Measurements on SnO2 (P42/mnm) find a formation enthalpy of -577.6 kJ/mol (298 K). Within RPA@r2SCAN, rutile SnO2 (space group P42/mnm) is found to have a formation energy from the elements of -1.9 eV atom⁻¹.